{"formula": "amorphous-phase InGaZnO4", "case": "O atom (of a hydroxyl; neighbours Ga at 1.86 Å (which has 4 O), Ga at 1.91 Å (4 O); H at 1.046 Å; 1.05 Å from the defect) at an O vacancy holding two H (charge +2; as one H on metal and a hydroxyl; the missing O was bonded to 1 In, 1 Ga and 1 Zn; nearest metals Zn at 1.9 Å, Ga at 2.0 Å, In at 2.5 Å, Ga at 2.7 Å and Ga at 3.1 Å)", "xc": "HSE06 on r2SCAN geometries", "remark": "such values missed their lab check; a learned potential made the glass", "electric quadrupole coupling constant C_Q of the O-17 nucleus [MHz]": 5.68, "asymmetry parameter of the nuclear quadrupole interaction": 0.46}